First-principles data

CO2-III in Cmce, at 1 GPa / DFT-LDA / me* 1.52 m₀
CaGa2Po4 in I422 / r2SCAN meta-GGA / formation energy per atom -0.58 eV/atom
BeSnTe4Tl2 in Fmm2 / r2SCAN meta-GGA / formation energy per atom -0.31 eV/atom
Ag3AuIn8 in I4122 / HSE12 (remark: doubtful: it includes the strain energy of another functional's geometry) / energy relative to the ordered P422 structure 0.117 meV atom⁻¹